crystal  space group  case  functional  remark  highest optical phonon frequency at Γ [cm⁻¹]
TaPd5  Cmmm  +2.4% biaxial strain in the (010) plane, other dimensions held  HSE06  without LO-TO splitting  198